Formula & Case & Functional & Remark & Smallest bonded Zn–O distance [Å] & d_max(Zn–O) [Å] & Minimum substrate–adsorbate bond length d(Zn–O) [Å] & Longest surface–adsorbate Zn–O bond [Å] \\
\hline
hydroxylated wurtzite ZnO(10-10), with 3.0 terminal OH, 3.0 bridging OH and 3.0 H2O per nm² & surface Zn atom (bonded to 4 O, and to 2 O of the adsorbate; 1.2 Å below the adsorbate-free surface's top heavy atom) beside reacted acetylacetone (enol) (split into C5H7O2 (on Zn) and H (on O)), coverage 0.75 per nm² & r2SCAN+rVV10 & other products may be lower & 2.07 & 2.17 & 2.11 & 2.16 \\